{"formula": "Ga4N2PAs", "sg": "P3m1", "case": "P3m1-ordered, unlike-pair fraction 10%", "xc": "revTPSS", "near-Fermi-level density of states (DOS, window half-width ≈ 0.4 eV) [states/eV per atom]": 0.071}
{"formula": "Zr10CrW", "sg": "P-1", "case": "biaxial ε∥ = +1.6%, (001) plane", "xc": "HISS", "near-Fermi-level density of states (DOS, window half-width ≈ 0.4 eV) [states/eV per atom]": 0.924}
{"formula": "CHN5Te3", "sg": "Cc", "xc": "rVV10", "near-Fermi-level density of states (DOS, window half-width ≈ 0.4 eV) [states/eV per atom]": 0.222, "polycrystalline shear modulus in the Voigt-Reuss-Hill approximation [GPa]": 7.97, "Hill-averaged Young's modulus [GPa]": 21.54, "νH": 0.352}
{"formula": "HfZr2Pt4Ge2Si2", "sg": "Immm", "xc": "LDA", "near-Fermi-level density of states (DOS, window half-width ≈ 0.4 eV) [states/eV per atom]": 0.332}
{"formula": "Y4In2O", "sg": "P21/m", "xc": "vdW-DF2", "near-Fermi-level density of states (DOS, window half-width ≈ 0.4 eV) [states/eV per atom]": 0.715}
{"formula": "TiRuSb2O8", "sg": "Amm2", "xc": "v2-sregTM", "near-Fermi-level density of states (DOS, window half-width ≈ 0.4 eV) [states/eV per atom]": 0.418}
{"formula": "MnIrZn4", "sg": "C2/m", "xc": "LDA", "near-Fermi-level density of states (DOS, window half-width ≈ 0.4 eV) [states/eV per atom]": 0.385, "maximum site-projected spin moment [μB]": 3.340}
{"formula": "Ta3Nb3W4Mo4", "sg": "Amm2", "case": "Amm2 order with 50% unlike pairs", "xc": "SOGGA", "near-Fermi-level density of states (DOS, window half-width ≈ 0.4 eV) [states/eV per atom]": 0.637}
{"formula": "Cu2ZnTiS2Se2", "sg": "Aem2", "xc": "PBEsol", "near-Fermi-level density of states (DOS, window half-width ≈ 0.4 eV) [states/eV per atom]": 0.465, "energy difference ΔE with respect to the Fmm2 ordered configuration [meV atom⁻¹]": 63.01}
{"formula": "Cu3AuTe2", "sg": "I4_132", "xc": "PBEsol", "near-Fermi-level density of states (DOS, window half-width ≈ 0.4 eV) [states/eV per atom]": 0.258}
{"formula": "Pb3TaTi2O9", "sg": "P-3m1", "case": "at the lattice parameters of Ba3TaTi2O9", "xc": "r2SCAN", "near-Fermi-level density of states (DOS, window half-width ≈ 0.4 eV) [states/eV per atom]": 0.264}
{"formula": "AgIrPt4Al8", "sg": "P2/m", "xc": "r2SCAN", "near-Fermi-level density of states (DOS, window half-width ≈ 0.4 eV) [states/eV per atom]": 0.247, "polycrystalline shear modulus in the Voigt-Reuss-Hill approximation [GPa]": 75.32, "Hill-averaged Young's modulus [GPa]": 196.5, "νH": 0.304, "longitudinal wave velocity of the polycrystalline aggregate [km/s]": 5.197, "polycrystalline transverse sound velocity [km/s]": 2.756}